substitutional Si on the C site near the SiO₂/4H-SiC(11-20) interface, 2.0 Å past interface 1 into 4H-SiC, position bonded to 4 silicon atoms by DFT-HSE06 (remark: one site in one model; includes a wider rearrangement of the stack; this method missed its lab check) => thermodynamic charge-state transition energy (+2/+1) measured from the valence band top of 4H-SiC 0.73 eV, thermodynamic charge-transition level ε(+2/+1) below the conduction-band minimum of 4H-SiC 2.40 eV, E_t − E_v (+2/+1), a-SiO₂ 3.13 eV, trap level (+2/+1) below E_C of a-SiO₂ 4.34 eV, thermodynamic charge-state transition energy (+1/0) measured from the valence band top of 4H-SiC 0.73 eV, thermodynamic charge-transition level ε(+1/0) below the conduction-band minimum of 4H-SiC 2.40 eV
Al₂Au [No. 225], point defect Ca(Al), chemical-potential range limited by precipitation of the pure elements or by vacancies forming spontaneously, without other compounds as competing phases by RPBE on r²SCAN geometries (remark: not checked against measurements; may not be converged with the cell's size) => heat of solution of bulk calcium at the Au-rich limit 0.08 eV, heat of solution of bulk calcium at the Al-rich limit 0.71 eV
MgO [No. 225], (V(Mg)–Sc(Mg)) defect complex, charge 0, spin 1/2, about Cs symmetry, nucleus: Sc with 6 O at 2.03 to 2.18 Å, part of the defect, 4.59 Å from the atom with the most spin by r²SCAN on HSE06 geometries (remark: transition-metal guests' couplings missed their lab check; HSE06, which gave the structure, may spread the hole too far) => isotropic ⁴⁵Sc hyperfine coupling constant A_iso -0.25 MHz, anisotropic hyperfine constant b of ⁴⁵Sc (A∥ = a + 2b) 0.22 MHz
one O2 molecule on free-standing graphene with a divacancy by rev-vdW-DF2 on r²SCAN+rVV10 geometries (remark: r2SCAN+rVV10 missed its lab check on the few such cases measured; bonds of the sheet break open; one such state, which may not be the lowest) => reaction energy for dissociative chemisorption from the gas phase -7.78 eV
α-cristobalite SiO2(101) with 4.9 Si-H per nm², etch step (*O)3SiH + HF(g) + H2O(g) → (*O)2SiHF + *OH + H2O(g) (HF breaking the Si-O back bond, with H2O as the proton's relay), 1.63 nm² cell by rev-vdW-DF2//r²SCAN+rVV10 (remark: r2SCAN+rVV10 missed its lab check on barriers) => energy barrier from the adsorbed reactants to the transition state 0.78 eV, ΔE_TS vs. isolated reactants 0.02 eV, reverse barrier height measured from the adsorbed product state 0.37 eV
H2O attack on the Si–Si bond of the silicon model cluster SiH₃–SiH₃ in aqueous solution, associative mechanism, in pure water, 6 extra water molecules treated explicitly by r²SCAN-D4/SMD//B3LYP-D4 (remark: this method missed its lab check) => G(product complex) − G(separated reactants) at 25 °C -47.4 kJ/mol
HfF₄(100) surface, reaction Hf(OH)4* → Hf vacancy + Hf(OH)4(g) at a top Hf atom (originally bonded to 6 F), surface unit cell of 1.52 nm² by rev-vdW-DF2//r²SCAN+rVV10 (remark: not checked against measurements) => etch product desorption energy 3.75 eV
amorphous Ga-Zn oxide (Ga:Zn = 2:1), O atom (of a hydroxyl; neighbours Ga at 1.87 Å (which has 4 O), Ga at 1.96 Å (3 O); H at 0.969 Å; 0.97 Å from the defect) at an O vacancy holding two H (charge +2; as one H on metal and a hydroxyl; the missing O was bonded to 2 Ga and 1 Zn; nearest metals Ga at 1.8 Å, Ga at 1.9 Å, Zn at 3.2 Å, Ga at 3.4 Å and Ga at 3.5 Å) by LAK on r²SCAN geometries (remark: such values missed their lab check; a learned potential made the glass; the sign means little, as η is near 1) => ¹⁷O quadrupole coupling constant (C_Q) 7.61 MHz, η_Q 0.90